First-principles data

| Compound | Symmetry | Method | Result |
|---|---|---|---|
| O5RuW | Amm2 | vdW-DF-cx | N(E) within ~0.2 eV of EF 0.262 states/eV per atom |
| Ga2PCl | P-6m2 | r²SCAN | computed min. direct gap 1.111 eV |